Simulation summary

GGA-PBEsol run on ordered CdS0.5Se0.5 (11-20) surface (space group P3m1), 8.4 Å film finished: surface energy = 0.32 J/m²